amorphous HfO₂ with 6.7 OH/nm², reaction [C4H9S]* + HfCp(OMe)3 → OMe* + [C4H9S]Hf(C5H5)(OMe)2 (HfCp(OMe)3 = (cyclopentadienyl)trimethoxohafnium) at a full inhibitor layer of butanethiol (bound by BuSH + OH* → C4H9S* + H2O; 3.3 per nm²), 1.19 nm² surface unit cell, gas-phase pressure of 10 Pa by transition-state theory on HSE06-D3(BJ)//r²SCAN+rVV10 (remark: not checked against measurements; from a constrained structure, not a true saddle; in the adsorbed product the ligand only bridges to the surface; one patch of a glass that a learned potential made; with estimated vibrations) -> decadic logarithm of the reverse reaction rate constant, k in s⁻¹, at 250 °C 11.9
clean copper (111) surface, reaction HfCl4 → HfCl3* + Cl* at a full inhibitor layer of 1-hexene (bound by BuCHCH2 → C6H11* + ½ H2; 2.7 per nm²), less one molecule per cell,, 1.48 nm² surface unit cell, gas-phase pressure of 10 Pa by transition-state theory on rev-vdW-DF2//r²SCAN+rVV10 (remark: not checked against measurements; the inhibitors move aside, over an unknown barrier; the product can fall back, so it assumes a further step that takes 1 s; with estimated vibrations) -> lg(r_net / s⁻¹) per site, competing pathways excluded, T = 150 °C -2.1, lg(r_net / s⁻¹) per site, competing pathways excluded, T = 250 °C -3.6, lg(r_net / s⁻¹) per site, competing pathways excluded, T = 350 °C -4.9
TiN(111), with a full layer of NH in the places of the next N, reaction N-H* + HfCp(NMe2)3 → N-Hf(C5H5)(NMe2)2* + HNMe2 (HfCp(NMe2)3 = (cyclopentadienyl)tris(dimethylamido)hafnium), 0.93 nm² cell by r²SCAN+rVV10 (remark: crowded by its periodic images; the saddle covers only part of the step) -> atoms-in-molecules (AIM) charge of the reacting H atom at the transition state 0.46 e, atoms-in-molecules (AIM) charge of the reacting Hf atom at the transition state 2.42 e
bare Ru(0001), reaction Hf(NMe2)4 → C8H23HfN4* + H* (by C-H scission; Hf(NMe2)4 = tetrakis(dimethylamido)hafnium) at a full inhibitor layer of 1-octanethiol (bound by OctSH → C8H17S* + ½ H2; 5.7 per nm²), less one molecule per cell,, 1.57 nm² cell, gas at 10 Pa by transition-state theory on optB88-vdW//r²SCAN+rVV10 (remark: not checked against measurements; from a constrained structure, not a true saddle; the reference layer relaxed to a lower form; with estimated vibrations) -> Arrhenius activation energy for reaction from the adsorbed state (250 °C) 3.23 eV, log10(k/s⁻¹) from the adsorbed state at 250 °C -22.5, log10 of the reactive sticking coefficient at 250 °C -34.5
amorphous SiO₂ with 4.1 OH/nm², bis(ethylcyclopentadienyl)ruthenium adsorbed on a full inhibitor layer of (tert-butyl)(dimethylamino)dimethylsilane (bound by SiMe2(tBu)(NMe2) + H* → SiC6H15* + C2H7N; 2.1 per nm²), 1.45 nm² supercell by r²SCAN+rVV10 (remark: one patch of a glass that a learned potential made; the slab has a lower form) -> minimum interatomic distance between H of the adsorbed molecule and O of the substrate surface 2.53 Å, z(Ru, precursor) − z(top heavy atom, undisturbed layer) 0.5 Å, Q_Bader(adsorbate) 0.00 e
bare W(110), reaction AlMe2(OiPr) → AlC4H10O* + CH3* (AlMe2(OiPr) = isopropoxodimethylaluminium) at a full inhibitor layer of aniline (bound by aniline → C6H6N* + ½ H2; 2.7 per nm²), 1.48 nm² cell by rev-vdW-DF2//r²SCAN+rVV10 (remark: not checked against measurements; an unconfirmed saddle; the inhibitors move aside, over an unknown barrier; the top may be a constrained point on the way into the layer) -> energy of the transition state with respect to the separated reactants 0.06 eV, activation energy from the adsorbed state 1.13 eV, TS energy on the inhibited surface relative to that on the uninhibited surface, each at its best site 2.62 eV